compound & space group & case & theory & remark & result \\
\hline
B-Ta2O5 & C2/c & Cr on Ta's site & hybrid DFT (HSE06) & - & minimum Cr–O interatomic distance in charge state -2 1.89 Å; Cr dopant offset from the lattice site at q = -2 0.13 Å \\
zinc(II) oxide & - & Cr interstitial defect & DFT (r2SCAN) & - & minimum Cr–O interatomic distance in charge state +3 1.92 Å \\
HfZrO4 & P21 & Cr on Hf's site, an ordered alloy & DD-RSH-CAM & - & minimum Cr–O interatomic distance in charge state +1 1.86 Å; Cr dopant offset from the lattice site at q = +1 0.34 Å; minimum Cr–O interatomic distance in charge state 0 1.78 Å; Cr dopant offset from the lattice site at q = 0 0.26 Å; minimum Cr–O interatomic distance in charge state -1 1.94 Å; Cr dopant offset from the lattice site at q = -1 0.28 Å \\
tetragonal BTO & - & Cr interstitial defect & DFT (r2SCAN) & the perfect host is probably unstable at 0 K & minimum Cr–O interatomic distance in charge state +6 1.62 Å; minimum Cr–O interatomic distance in charge state +5 1.72 Å; minimum Cr–O interatomic distance in charge state +4 1.79 Å; minimum Cr–O interatomic distance in charge state +3 1.85 Å; minimum Cr–O interatomic distance in charge state +2 1.94 Å \\
ferroelectric LN & R3c & substitutional Cr on the Li site & DFT (r2SCAN) & this charge state isn't settled & minimum Cr–O interatomic distance in charge state +1 2.00 Å; Cr dopant offset from the lattice site at q = +1 0.27 Å \\
bixbyite scandia & - & substitutional Cr on the Sc site, Wyckoff 8a site, 6-fold coordinated by O, mean neighbour distance 2.12 Å & hybrid DFT (HSE06) & - & minimum Cr–O interatomic distance in charge state +2 1.80 Å; Cr dopant offset from the lattice site at q = +2 0.02 Å; minimum Cr–O interatomic distance in charge state +1 1.91 Å; Cr dopant offset from the lattice site at q = +1 0.00 Å; minimum Cr–O interatomic distance in charge state 0 2.04 Å; Cr dopant offset from the lattice site at q = 0 0.00 Å \\
rhombohedral indium gallium zinc oxide & R3m & Cr interstitial defect & DFT (r2SCAN) & the guest may have taken a host atom's site & minimum Cr–O interatomic distance in charge state +5 1.65 Å; minimum Cr–O interatomic distance in charge state +4 1.77 Å \\
orthorhombic hafnia & Pca2_1 & Cr interstitial defect & DFT (r2SCAN) & this charge state isn't settled & minimum Cr–O interatomic distance in charge state +6 1.74 Å \\
α-Al2O3 & R-3c & Cr on Al's site & DFT (r2SCAN) & - & minimum Cr–O interatomic distance in charge state -2 2.00 Å; Cr dopant offset from the lattice site at q = -2 0.51 Å \\
β-Ga2O3 & C2/m & Cr on Ga's site, on the 4i site with 6 O neighbours at a mean 2.00 Å & DFT (r2SCAN) & - & minimum Cr–O interatomic distance in charge state +2 1.80 Å; Cr dopant offset from the lattice site at q = +2 0.04 Å; minimum Cr–O interatomic distance in charge state +1 1.85 Å; Cr dopant offset from the lattice site at q = +1 0.03 Å; minimum Cr–O interatomic distance in charge state 0 1.96 Å; Cr dopant offset from the lattice site at q = 0 0.05 Å \\